First-principles data

transition-state theory on HSE06-D3(BJ)//r²SCAN+rVV10 predicts that the reaction SiH2Cl* → SiH2* + Cl* (decomposition of an adsorbed fragment; the group's Cl moves to a surface Si atom that is three or more bonds from its site, and its Si atom bonds to a surface Si atom that is two bonds from its site) at the two atoms of one dimer (Si-SiH2Cl and Si-Cl) on otherwise clean Si(001)-2×1 with in-plane strain ε∥ = +3.0% (surface supercell of 2.51 nm²) (remark: r2SCAN+rVV10 missed its lab check on barriers; a bare dimer is flat rather than buckled in some state; on this stretched face a flat dimer may be lower; the path was followed in a higher electronic state) has a log10 of the rate constant of crossing the barrier in s⁻¹ (from an intermediate, 400 °C) of 5.6, a log10 of the rate constant of crossing the barrier in s⁻¹ (from an intermediate, 600 °C) of 7.1, a log10 of the rate constant of crossing the barrier in s⁻¹ (from an intermediate, 800 °C) of 8.0 and a log10 of the rate constant of crossing the barrier in s⁻¹ (from an intermediate, 1000 °C) of 8.6.

transition-state theory on RPBE//r²SCAN+rVV10 gives the reaction La-O-H* + Hf(NMe2)4 → La-O-Hf(NMe2)3* + HNMe2 (next cycle's ligand exchange; following O-H* + LaCp3 → O-La(C5H5)2* + CpH and then O-La(C5H5)2* + H2O → O-La(C5H5)(OH)* + CpH and then O-La(C5H5)(OH)* + H2O → O-La(OH)2* + CpH; the grafted La is bonded to two O and two OH of the surface) on silanol-terminated SiO2(101) in the α-cristobalite structure, αOH = 4.9 OH/nm² (single silanols only) (surface supercell of 1.63 nm²) (remark: r2SCAN+rVV10 missed its lab check on barriers; a barrierless path may exist; a lower path may exist; other bonds change too) a log10 of the rate constant of crossing the barrier in s⁻¹ (from the adsorbed state, 100 °C) of 6.7, a log10 of the rate constant of crossing the barrier in s⁻¹ (from the adsorbed state, 200 °C) of 8.0, a log10 of the rate constant of crossing the barrier in s⁻¹ (from the adsorbed state, 300 °C) of 8.8 and a log10 of the rate constant of crossing the barrier in s⁻¹ (from the adsorbed state, 400 °C) of 9.4.

transition-state theory on HSE06-D3(BJ)//r²SCAN+rVV10 with a ωB97M-V cluster correction predicts that the reaction SiCl3* + H* → SiCl2* + HCl(g) (elimination from an adsorbed fragment; the group's Cl leaves with the other site's H, and its Si atom bonds to that site) at neighbouring atoms of two dimers in one row (Ge-SiCl3 and Ge-H) on 2×1-reconstructed Si(001), otherwise H-terminated (surface supercell of 2.36 nm²) (remark: not checked against measurements) has a log10 of the rate constant of crossing the barrier in s⁻¹ (400 °C) of -10.3, a log10 of the rate constant of crossing the barrier in s⁻¹ (600 °C) of -4.7, a log10 of the rate constant of crossing the barrier in s⁻¹ (800 °C) of -1.2 and a log10 of the rate constant of crossing the barrier in s⁻¹ (1000 °C) of 1.2.